DFT results

HSE06 gives an N dangling bond + H, backed by two Si, near the interface of Si3N4 on polar GaN faces (5.4 Å into the amorphous Si3N4 from interface 1, the Ga face, (0001), of GaN against Si3N4) (remark: one site in one model; a lower structure may be missing; a form with H as a separate proton is probably lower; not checked against measurements) an E_b,H (positive if bound) w.r.t. interstitial H 1.8 Å into amorphous Si3N4 at E_F = E_V(GaN) of -2.57 eV.